tetragonal CaZnTa₂N₂O₄ [I4̄2m, tetragonal] by GGA-PBEsol → enthalpy of formation -1.94 eV atom⁻¹
CsSnO6I [P312] by GGA-PBEsol → calculated band gap E_g 2.38 eV